Computed values

## triclinic LaY₅Sc₂O₁₂ (space group P1)
DFT (LDA) results
remark: doubtful: it includes the strain energy of another functional's geometry
mixing energy relative to Y₃ScO₆ and La₃ScO₆ in the R3̄ structure: 7.960 meV atom⁻¹